At the DFT-HSE06 level, GaPt₂Mg (Fmmm) shows a calculated bandgap of 0.00 eV.
According to r2SCAN+rVV10, a tantalum-for-titanium substitution in TiNb₂Hf₂C₅ (R3m) (1 out of 4) has a density of states within about 0.4 eV of the Fermi energy of 0.271 states/eV per atom.